Computed values

Hf2CN in P4/mmm by DFT (PBE) => elastic Debye temperature 556.6 K
monoclinic Zn3Al2Si3N8 in Pm by DFT (PBEsol) => lattice constant a 5.438 Å, lattice constant b 3.046 Å, lattice constant c 10.01 Å, density 4.476 g/cm³, mean distance to the nearest neighbour 1.806 Å, β of the conventional cell 92.38 °
PbF4 in I4/mmm, sheet, 3 layers by r2SCAN+D3(BJ) => cleavage energy 0.4 J/m²
trigonal In4Al2PSb5 in P3m1, tellurium on the antimony site (site 1 of 5), 1 out of 15 by DFT (PBEsol) => computed gap between filled and empty levels 0.000 eV
Ag, (001) film, about 12 Å thick, with Pt for the outermost Ag by DFT-LDA => work function 6.1 eV
akimotoite (MgSiO3), (0001) slab, 9.2 Å thin film by PBE0@PBE => ionization potential 6.9 eV
rhombohedral Ta2BP in R-3m, (11-20) slab, 8.3 Å thin film by DFT (PBEsol) => computed band gap 0.0 eV
rhombohedral ordered CdS0.6Se0.2Te0.2 in R3m by PET-OMat-S (machine-learned potential) => elastic constant C44 13.20 GPa
tetragonal ordered Cd0.5Hg0.5I2 in P-4m2 by B3LYP => computed band gap 2.7 eV
MoPt2-type VNi2, (010) slab, 8.9 Å thin film by DFT (PBEsol) => density of states within about 0.2 eV of the Fermi level 1.338 states/eV per atom
GaAl in Cmmm, (100) surface, 18.2 Å film by BLYP => density of states within about 0.2 eV of the Fermi level 0.414 states/eV per atom
metacinnabar (HgS), (110) slab, 4.2 Å thin film by PBEsol+D3(BJ) => ionization potential 5.6 eV [measured: HgS (phase not stated): ionisation energy 5.9 eV (photoelectric threshold)]
HfTi3N4 in P4/mmm, (110) surface, 10.9 Å film by DFT (PBE) => density of states within about 0.2 eV of the Fermi level 0.401 states/eV per atom
monoclinic ordered Si1.5Ge1.5N4 in C2 by DFT (PBEsol) (remark: doubtful) => hole mass (harmonic mean over directions) 1.348 m_e
rhombohedral NaTaN2 in R-3m, (11-20) slab, 6.2 Å thin film by SevenNet-0 (machine-learned potential) => surface energy 1.3 J/m²
orthorhombic Ag3Sn, (100) slab, 7.3 Å thin film by r2SCAN+rVV10 => density of states within about 0.2 eV of the Fermi level 0.303 states/eV per atom
monoclinic AlGa2B3P6 in Cm by DFT-LDA (remark: doubtful) => mean electron effective mass 0.33 electron masses
trigonal ordered Sc0.5Ga0.5N in P3m1, (11-20) slab, 6.7 Å thin film by r2SCAN meta-GGA => mean distance to the nearest neighbour 1.933 Å, distance between the film's outermost nuclei 5.265 Å, shortest distance between two atoms 1.860 Å
γ-P3N5 in Imm2, (100) surface, 3.9 Å film by DFT-LDA => surface energy 3.1 J/m²
orthorhombic Pb2Si in Imm2, (010) slab, 20.8 Å thin film by DFT-LDA (remark: doubtful: the cells may differ in a second way, such as a distortion that only some of them made, so their differences needn't come from the stated change) => work function 4.0 eV
Mg3ZnO4 in Pm-3m by HSE06 hybrid DFT (remark: doubtful: it includes the strain energy of another functional's geometry) => energy of mixing from ZnO and MgO in the Fm-3m structure -2.117 meV/atom
orthorhombic NbTiO4 in Cmmm, (100) slab, 13.4 Å thin film by DFT (PBEsol) (remark: doubtful: it includes the strain energy of another functional's geometry) => surface energy 0.9 J/m²
Mg2SiO4 in P-3m1, Na substituting for Mg (site 1 of 2), 12.5% Na by DFT (PBE) => net spin moment of the cell 1 μB, largest spin moment on one atom 0.168 μB
trigonal Hf2ZrS2Se4 in P3m1 by HSE06 hybrid DFT => computed widest gap near the Fermi level 0.869 eV, computed gap between filled and empty levels 0.869 eV